Relaxed structures from a DFT study of the aqueous equilibrium [RuF5(H2O)]²⁻ ⇌ [RuF5(OH)]³⁻ + H⁺

They can include metastable forms and fragments. Learned potentials proposed many of the starting structures.

A dissolved species (5 F, 2 H, 1 O and 1 Ru atoms, charge -2, doublet), relaxed in B3LYP-D4 in a continuum of water:
9
pbc="F F F"
Ru 0.187 0.549 -0.094
F 0.709 2.522 -0.094
F 1.002 0.292 1.714
F -0.637 0.761 -1.905
F 1.936 0.076 -0.943
F -1.57 0.982 0.754
O -0.365 -1.531 -0.105
H 0.058 -2.011 0.627
H -1.32 -1.641 0.045

A dissolved species (5 F and 1 Ru atoms, charge -2, quartet), relaxed in B3LYP-D4 in a continuum of water:
6
pbc="F F F"
Ru -0.058 -0.288 -0.05
F 1.576 -0.615 -1.03
F 0.855 -0.819 1.647
F -0.995 0.141 -1.762
F -1.755 -0.27 0.875
F 0.378 1.851 0.319

A dissolved species with 12 outer waters (5 F, 26 H, 13 O and 1 Ru atoms, charge -2, doublet), relaxed in B3LYP-D4 in a continuum of water:
45
pbc="F F F"
Ru -0.339 -0.615 -0.113
F 0.508 1.232 -0.487
F 0.29 -0.506 1.787
F -0.949 -0.705 -2.017
F 1.366 -1.507 -0.593
F -2.1 0.23 0.351
O -1.216 -2.481 0.275
H -0.536 -3.206 0.346
H -1.656 -2.472 1.172
O 1.474 -2.694 2.734
H 1.017 -1.872 2.431
H 1.1 -2.884 3.607
O -0.504 1.669 3.191
H -0.126 0.879 2.747
H -0.579 2.318 2.452
O 3.804 -0.604 -1.063
H 4.218 -1.239 -1.667
H 2.911 -0.983 -0.866
O 2.385 1.429 -2.316
H 3.04 0.789 -1.955
H 1.658 1.408 -1.642
O -0.529 3.262 0.872
H -1.408 3.253 0.437
H -0.056 2.544 0.384
O -2.917 0.23 2.886
H -2.759 0.243 1.915
H -2.162 0.769 3.213
O 1.019 -0.458 -3.925
H 0.305 -0.632 -3.278
H 1.556 0.23 -3.475
O 0.648 -4.369 0.746
H 0.99 -3.862 1.527
H 0.244 -5.168 1.117
O -2.324 -2.446 2.737
H -2.522 -1.491 2.915
H -1.604 -2.67 3.347
O -2.878 2.614 -0.6
H -2.694 1.743 -0.183
H -2.529 2.474 -1.509
O -1.703 1.726 -2.992
H -1.442 0.837 -2.659
H -2.306 1.547 -3.728
O 3.447 3.948 -2.557
H 3.052 3.045 -2.472
H 2.808 4.443 -3.091

A dissolved species with 12 outer waters (5 F, 26 H, 13 O and 1 Ru atoms, charge -2, doublet), relaxed in B3LYP-D4 in a continuum of water:
45
pbc="F F F"
Ru 0.046 0.069 0.651
F 1.11 1.587 -0.266
F 1.077 0.455 2.335
F -0.975 -0.318 -1.028
F 1.439 -1.251 0.117
F -1.336 1.383 1.206
O -1.045 -1.466 1.577
H -0.46 -2.197 1.921
H -1.56 -1.144 2.368
O 2.43 -1.586 3.39
H 1.964 -0.795 3.028
H 2.461 -1.445 4.348
O 0.573 -3.387 2.535
H 1.282 -2.815 2.926
H 0.171 -3.846 3.288
O -2.375 -0.563 3.729
H -2.504 -1.26 4.39
H -1.687 0.039 4.113
O -2.131 3.228 -0.589
H -1.789 2.624 0.109
H -2.517 2.602 -1.239
O -3.075 1.053 -2.118
H -2.376 0.523 -1.68
H -2.84 1.009 -3.072
O 2.283 -1.515 -2.398
H 1.592 -1.023 -2.895
H 2.006 -1.412 -1.456
O 0.983 3.949 0.946
H 0.1 4.285 0.734
H 1.015 3.063 0.512
O 2.069 -4.166 -3.062
H 2.157 -3.206 -2.834
H 2.74 -4.318 -3.744
O 1.27 2.38 -2.754
H 2.213 2.457 -2.964
H 1.239 2.101 -1.802
O -0.368 1.124 4.473
H 0.213 0.907 3.706
H 0.137 0.859 5.256
O 0.138 -0.011 -3.453
H -0.294 -0.165 -2.58
H 0.579 0.866 -3.33
O -2.133 0.811 -4.764
H -2.537 0.063 -5.229
H -1.284 0.456 -4.397

A dissolved species (5 F, 1 H, 1 O and 1 Ru atoms, charge -3, doublet), relaxed in B3LYP-D4 in a continuum of water:
8
pbc="F F F"
Ru -0.094 0.162 0.23
F 1.973 -0.017 0.097
F -2.173 0.309 0.321
F -0.157 -1.499 1.384
F -0.017 1.866 -0.86
F 0.051 1.297 1.94
O -0.242 -0.934 -1.427
H 0.66 -1.183 -1.685

A dissolved species (5 F, 1 H, 1 O and 1 Ru atoms, charge -3, quartet), relaxed in B3LYP-D4 in a continuum of water:
8
pbc="F F F"
Ru 0.237 0.089 0.174
F 0.134 -1.596 1.217
F 0.373 1.815 -0.796
F 2.308 -0.619 -0.768
F -1.899 0.725 0.987
F 1.239 0.948 1.742
O -0.722 -0.745 -1.357
H -1.671 -0.618 -1.198

A dissolved species (5 F, 1 H, 1 O and 1 Ru atoms, charge -3, quartet), relaxed in B3LYP-D4 in a continuum of water:
8
pbc="F F F"
Ru 0.164 0.047 0.234
F 1.822 1.003 -1.025
F -1.388 -0.962 1.586
F 0.515 -1.744 -0.673
F -0.221 1.85 1.109
F 1.573 -0.342 1.669
O -1.206 0.451 -1.145
H -1.26 -0.303 -1.755

A dissolved species with 12 outer waters (5 F, 25 H, 13 O and 1 Ru atoms, charge -3, doublet), relaxed in B3LYP-D4 in a continuum of water:
44
pbc="F F F"
Ru -0.458 0.336 -0.337
F 0.914 0.777 1.104
F 0.978 0.548 -1.776
F -0.842 2.349 -0.509
F -1.922 0.098 1.11
F -1.889 0.018 -1.733
O -0.048 -1.596 -0.227
H -0.841 -2.081 0.07
O 0.392 2.603 2.932
H 0.972 2.476 3.697
H 0.617 1.873 2.301
O 3.464 -0.171 -1.342
H 3.509 -0.194 -0.359
H 2.523 0.09 -1.527
O -2.353 1.967 2.925
H -2.226 1.217 2.294
H -1.434 2.282 3.071
O -3.102 3.275 0.527
H -2.983 2.942 1.444
H -2.258 3 0.096
O -4.235 1.222 -1.09
H -3.948 1.943 -0.489
H -3.396 0.765 -1.323
O 3.235 -0.463 1.459
H 2.393 0.046 1.394
H 2.937 -1.391 1.315
O 2.139 -2.919 0.714
H 2.706 -3.027 -0.081
H 1.335 -2.44 0.381
O -2.704 -2.392 0.833
H -2.618 -2.836 1.689
H -2.509 -1.439 1.02
O -1.329 -1.352 -3.969
H -1.582 -0.801 -3.194
H -0.633 -1.935 -3.592
O 0.619 4.287 0.641
H 0.654 3.905 1.54
H 0.123 3.599 0.141
O 0.624 -2.758 -2.564
H 0.39 -2.338 -1.689
H 0.519 -3.709 -2.42
O 3.815 -2.872 -1.572
H 3.711 -1.884 -1.576
H 4.742 -3.02 -1.332

A dissolved species with 12 outer waters (5 F, 25 H, 13 O and 1 Ru atoms, charge -3, doublet), relaxed in B3LYP-D4 in a continuum of water:
44
pbc="F F F"
Ru 0.33 0.588 0.602
F 1.898 0.409 1.828
F 1.575 0.712 -1.051
F 0.452 2.622 0.849
F -0.907 0.473 2.262
F -1.288 0.915 -0.574
O 0.241 -1.368 0.313
H -0.228 -1.8 1.053
O -2.854 -0.992 -1.583
H -2.339 -0.246 -1.197
H -2.145 -1.628 -1.835
O 0.227 3.548 3.319
H 0.31 3.216 2.392
H 0.448 4.489 3.263
O 4.237 0.534 -0.953
H 4.34 -0.04 -0.163
H 3.258 0.639 -1.014
O 2.441 -2.877 -0.051
H 2.243 -3.716 0.393
H 1.626 -2.317 0.086
O -1.061 -2.087 2.835
H -1.059 -1.104 2.724
H -1.992 -2.343 2.754
O 0.992 0.538 -3.592
H 1.737 0.947 -4.057
H 1.239 0.575 -2.63
O 0.397 4.133 -1.379
H 0.444 3.601 -0.552
H -0.113 3.558 -1.991
O -3.585 0.524 2.069
H -2.602 0.552 2.111
H -3.782 -0.324 1.613
O 4.034 -1.094 1.355
H 3.275 -0.512 1.602
H 3.587 -1.835 0.886
O -1.097 2.253 -2.883
H -0.392 1.714 -3.307
H -1.242 1.779 -2.032
O -4.093 -1.872 0.662
H -3.631 -1.615 -0.18
H -3.562 -2.597 1.025
O -0.552 -2.463 -1.996
H -0.579 -3.418 -1.841
H -0.228 -2.07 -1.136
